Simulation summary

[r2SCAN] amorphous InGaZnO4 (cooled at 3 K/ps), Ga atom (bonded to 4 O; to 5 O without the defect; 2.44 Å from the defect) at interstitial H (charge -1; as a hydroxyl; nearest metals Ga at 2.4 Å, Ga at 2.4 Å, Zn at 2.5 Å, In at 3.1 Å and In at 3.2 Å) (remark: such values missed their lab check; a learned potential made the glass; metals trap two of the electrons, and in HSE06 such forms are almost never as stable as charge +1; includes a lasting rearrangement of the glass): quadrupole coupling C_Q of ⁷¹Ga = 25.7 MHz, field-gradient asymmetry η = 0.20